TaSe2, sheet, two layers, parallel, Se over Se
functional: GGA-PBEsol
electron work function: 5.5 eV

SeSnTe, freestanding sheet, bilayer, one layer rotated by 180°, Te directly above Te
functional: LDA
remark: doubtful
electron work function: 5.6 eV

C, freestanding sheet, bilayer, parallel stacking, C above a hollow site
functional: r²SCAN
remark: doubtful
electron work function: 4.3 eV

CoTe₂, freestanding sheet, 180°-twisted bilayer, Te-on-Co stacking
functional: PW91
electron work function: 4.9 eV

HfSTe, freestanding sheet, 180°-twisted bilayer, S-on-Te stacking
functional: SCAN
remark: doubtful
electron work function: 4.7 eV

Br₂Fe, freestanding sheet, double layer, interlayer rotation 180°, Br over a subsurface Br site
functional: rev-vdW-DF2
electron work function: 5.4 eV

Te₂Zr, freestanding sheet, double layer, interlayer rotation 180°, Te over a subsurface Te site
functional: LDA
remark: doubtful
electron work function: 5.1 eV

In2Te3, sheet, two layers, parallel, Te over Te
functional: PBE+D3(BJ)
electron work function: 5.3 eV

NbS2, sheet, two layers, turned 180°, S over S
functional: PBE+D3(BJ)
electron work function: 6.1 eV

TaS2, sheet, two layers, parallel, S over S
functional: rev-vdW-DF2
electron work function: 6.2 eV

Bi₂GeTe₄, freestanding sheet, 180°-twisted bilayer, Te-on-Bi stacking
functional: rev-vdW-DF2
remark: doubtful
electron work function: 4.5 eV

STaTe, freestanding sheet, 180°-twisted bilayer, S-on-Te stacking
functional: GGA-PBEsol
remark: doubtful
electron work function: 4.2 eV

MoSTe, sheet, two layers, turned 180°, S over Te
functional: LDA
remark: doubtful
electron work function: 3.5 eV

BiGeSbTe₄, freestanding sheet, 180°-twisted bilayer, Te-on-Ge stacking
functional: LDA
remark: doubtful
electron work function: 5.4 eV

Cr₂S₂Se, freestanding sheet
functional: LDA
remark: doubtful: the cells may be in different spin or electronic states, so their differences needn't come from the stated change
electron work function: 5.3 eV

GaS₃Sc, freestanding sheet, bilayer, 0° twist, S over deeper-lying S
functional: LDA
remark: doubtful: the k-mesh, or the interpolation on it, may be too coarse
electron work function: 3.9 eV